At the r²SCAN molecular dynamics level, the recoil ejection of SiF3 from the surface of reconstructed a-SiO2 surface with OH, further modified with 5.5 HF per nm² (kick along the outward normal to the group SiF3 as a whole, which has 2 Si-O bonds to the surface and whose Si lies 1.77 Å below the highest atom, 1.45 nm² cell at 0 K, one trajectory after a recoil of 23.74 eV) (remark: a learned potential made the glass) shows a maximum substrate atom displacement at the moment of SiF3 escape of 2.25 Å.